crystal  symmetry  system  theory  remark  result
Ru6NiAl7  R-3  In substituting for Al (next to 2 Ni and 6 Ru), 1 in 14  HSE06  -  density of states within about 0.4 eV of the Fermi level 0.395 states/eV per atom
TiV3 intermetallic  No. 225  point defect Mg_Ti, substitution level 1/8  OFR2  -  density of states within about 0.4 eV of the Fermi level 1.702 states/eV per atom
cobalt niobium selenide (CoNb2Se6)  No. 12  -  LDA  -  density of states within about 0.4 eV of the Fermi level 0.738 states/eV per atom
Ta2NbIn2S6  C2  neutral In vacancy, 33-atom cell  r²SCAN  doubtful: the cells may differ in a second way, such as a distortion that only some of them made, so their differences needn't come from the stated change  density of states within about 0.4 eV of the Fermi level 0.337 states/eV per atom
SrAl intermetallic  No. 63  -  GGA-PBEsol  -  density of states within about 0.4 eV of the Fermi level 0.739 states/eV per atom
beta-NbPt3  -  point defect Cd_Nb (site 2 of 2), substitution level 1/8  HSE06  -  density of states within about 0.4 eV of the Fermi level 0.364 states/eV per atom
Sr3PtIn3Sn2  P31m  -  r²SCAN  -  density of states within about 0.4 eV of the Fermi level 0.381 states/eV per atom
Y2Ir3PdGa4  P-4m2  neutral Pd-on-Ir antisite (4-fold site), 30-atom cell  LDA  -  density of states within about 0.4 eV of the Fermi level 0.582 states/eV per atom
scandium rhodium copper boride (Sc2Rh4Cu2B)  No. 139  point defect Ga_B, substitution level 1/4  r²SCAN  -  density of states within about 0.4 eV of the Fermi level 0.353 states/eV per atom
ScHfMo4 intermetallic  No. 216  point defect W_Mo, substitution level 1/16  HSE06  -  density of states within about 0.4 eV of the Fermi level 0.666 states/eV per atom
Pt2CuAl intermetallic  No. 139  neutral point defect Pt_Cu, 32-atom supercell  GGA-PBEsol  -  density of states within about 0.4 eV of the Fermi level 0.286 states/eV per atom
Pd3Bi  Pmma  Mg substituting for Bi (site 2 of 2), 1 in 8  r²SCAN  -  density of states within about 0.4 eV of the Fermi level 0.480 states/eV per atom
magnesium scandium nitride (MgSc5N6)  No. 12  -  HSE06  -  density of states within about 0.4 eV of the Fermi level 0.271 states/eV per atom
EuFe4Al8  I4/mmm  neutral O interstitial, 26-atom cell  HSE06  -  density of states within about 0.4 eV of the Fermi level 0.281 states/eV per atom; spin polarisation near the Fermi level -17.06 %; net spin moment of the cell 32.63 μB; largest spin moment on one atom 6.780 μB
strontium molybdenum fluoride (SrMoF6)  No. 148  point defect In_Mo, substitution level 1/4  GGA-PBEsol  -  density of states within about 0.4 eV of the Fermi level 0.383 states/eV per atom; spin polarisation near the Fermi level 99.30 %; net spin moment of the cell 5 μB; largest spin moment on one atom 1.001 μB
CrNi5 intermetallic  No. 38  -  r²SCAN  -  density of states within about 0.4 eV of the Fermi level 1.264 states/eV per atom; spin polarisation near the Fermi level -21.46 %; largest spin moment on one atom 1.627 μB
barium gallium aluminum silicide (Ba2GaAl4Si3)  No. 115  -  vdW-DF3-opt2  -  density of states within about 0.4 eV of the Fermi level 0.373 states/eV per atom
Ti3In  P4/mmm  -  GGA-PBEsol  -  density of states within about 0.4 eV of the Fermi level 1.538 states/eV per atom
HfTi3Ga2  Pmc21  -  HISS  -  density of states within about 0.4 eV of the Fermi level 0.557 states/eV per atom
WCrCo2 intermetallic  No. 123  -  r²SCAN  -  density of states within about 0.4 eV of the Fermi level 0.780 states/eV per atom
lanthanum manganese oxide (LaMn7O12)  No. 204  point defect Co_Mn (4-fold site), substitution level 1/14  r²SCAN  -  density of states within about 0.4 eV of the Fermi level 0.156 states/eV per atom; spin polarisation near the Fermi level 99.11 %; net spin moment of the cell 54 μB; largest spin moment on one atom 3.631 μB
La6BiSb3Te2  P-1  Ba substituting for La (next to 1 Bi, 3 Sb and 2 Te), 1 in 18  GGA-PBEsol  -  density of states within about 0.4 eV of the Fermi level 0.364 states/eV per atom
Sr2NiPt5Ga8 intermetallic  No. 74  widely separated impurity pair  HSE06  -  density of states within about 0.4 eV of the Fermi level 0.325 states/eV per atom
zirconium titanium niobium nitride (Zr4Ti2NbN7)  No. 166  point defect Sc_Zr (site 2 of 2), doped with 25% scandium  GAM  -  density of states within about 0.4 eV of the Fermi level 0.376 states/eV per atom
β-LiPb  -  neutral point defect Pb_Li, 32-atom supercell  r²SCAN+rVV10  -  density of states within about 0.4 eV of the Fermi level 0.317 states/eV per atom
MgV2O4  Imma  Sb substituting for Mg, 1 in 4  r²SCAN  -  density of states within about 0.4 eV of the Fermi level 0.301 states/eV per atom; spin polarisation near the Fermi level 99.76 %; net spin moment of the cell 17 μB; largest spin moment on one atom 1.908 μB
Fe4CoNiSn6 intermetallic  No. 71  -  GGA-PBEsol  -  density of states within about 0.4 eV of the Fermi level 0.769 states/eV per atom; spin polarisation near the Fermi level -32.69 %; shear modulus (Hill average) 70.74 GPa; Young's modulus (Hill average) 180.6 GPa; highest zone-centre vibration of the computed cell 272.0 cm⁻¹; largest spin moment on one atom 1.393 μB
Heusler TiCo2Al  No. 225  point defect Hf_Co, substitution level 1/16  LDA  -  density of states within about 0.4 eV of the Fermi level 0.848 states/eV per atom; spin polarisation near the Fermi level 6.49 %; net spin moment of the cell 5.175 μB; largest spin moment on one atom 0.452 μB
vanadium ruthenium germanide (V12RuGe3)  No. 47  -  GGA-PBEsol  -  density of states within about 0.4 eV of the Fermi level 0.999 states/eV per atom
Ti2CSi  P63/mmc  -  HSE06  -  density of states within about 0.4 eV of the Fermi level 0.301 states/eV per atom
RhPtAl2  P4/mmm  -  HSE06  -  density of states within about 0.4 eV of the Fermi level 0.201 states/eV per atom
calcium lanthanum nitride (Ca2LaN2)  No. 166  -  LDA  -  density of states within about 0.4 eV of the Fermi level 0.241 states/eV per atom